First-principles data

r²SCAN+rVV10 run on a regular In-O bond near the interface of amorphous Al2O3 on bixbyite In2O3(001), 0.3 Å into the amorphous Al2O3 from interface 1, total charge 0, reaction: In-O + H2 → In-H + H-O (remark: one path at one site in one model; the bonds that change differ from those named; the products have a lower arrangement; not checked against measurements) finished: FS energy referenced to the separated reactants, neutral site and gas-phase H₂ = 0.50 eV
RPBE run on a regular Zn-O bond near the interface of amorphous HfO2 on amorphous InGa3Zn2O8, 0.3 Å into the amorphous HfO2 from interface 1, total charge 0, reaction: Zn-O + H2 → Zn-H + H-O (remark: one path at one site in one model; the bonds that change differ from those named; the end differs between HSE06 and r2SCAN; not checked against measurements) finished: FS energy referenced to the separated reactants, neutral site and gas-phase H₂ = 0.93 eV
RPBE run on O vacancy in the vicinity of the a-InGaZnO₄/a-Al₂O₃ interface, 6.4 Å into the amorphous InGaZnO4 from interface 1, total charge 0, reaction: the O vacancy + H2 → 2 H on its cations (remark: one path at one site in one model; an end point may not be fully relaxed; the path dips below its end; not checked against measurements) finished: FS energy referenced to the separated reactants, neutral site and gas-phase H₂ = 1.89 eV
r²SCAN+rVV10 run on O vacancy in the vicinity of the a-SiO₂/a-HfO₂ interface, 5.4 Å into the amorphous SiO2 from interface 1, total charge 0, reaction: Si-Si + H2 → Si-H + H-Si (remark: one path at one site in one model; the products have a lower arrangement; not checked against measurements) finished: FS energy referenced to the separated reactants, neutral site and gas-phase H₂ = 1.44 eV
RPBE run on O vacancy in the vicinity of the a-InGaZn₄O₇/a-Al₂O₃ interface, 2.2 Å into the amorphous InGaZn4O7 from interface 1, total charge 0, reaction: the O vacancy + H2 → 2 H on its cations (remark: one path at one site in one model; not checked against measurements) finished: FS energy referenced to the separated reactants, neutral site and gas-phase H₂ = 0.67 eV
DFT-r2SCAN run on O vacancy in the vicinity of the a-InGaZnO₄/a-HfO₂ interface, 0.7 Å into the amorphous HfO2 from interface 2, total charge 0, reaction: the O vacancy + H2 → 2 H on its cations (remark: one path at one site in one model; not checked against measurements) finished: FS energy referenced to the separated reactants, neutral site and gas-phase H₂ = -0.16 eV
r²SCAN+rVV10 run on O vacancy in the vicinity of the a-In₃GaZn₂O₈/a-Al₂O₃ interface, 6.6 Å into the amorphous In3GaZn2O8 from interface 2, total charge 0, reaction: the O vacancy + H2 → 2 H on its cations (remark: one path at one site in one model; the H2 is bound to the site; an end point may not be fully relaxed; not checked against measurements) finished: FS energy referenced to the separated reactants, neutral site and gas-phase H₂ = 0.53 eV
DFT-HSE06 run on an O vacancy near the interface of amorphous Al2O3 on amorphous InGa3Zn2O8, 1.2 Å into the amorphous Al2O3 from interface 1, total charge 0, reaction: the O vacancy + H2 → 2 H on its cations (remark: one path at one site in one model; the products have a lower arrangement; not checked against measurements) finished: FS energy referenced to the separated reactants, neutral site and gas-phase H₂ = 0.41 eV
HISS run on single O vacancy in the near-interface region of an amorphous Al₂O₃/(2̄01)-oriented β-Ga₂O₃ structure, 5.0 Å into the amorphous Al2O3 from interface 1, total charge 0, reaction: the O vacancy + H2 → 2 H on its cations (remark: one path at one site in one model; not checked against measurements) finished: FS energy referenced to the separated reactants, neutral site and gas-phase H₂ = -0.39 eV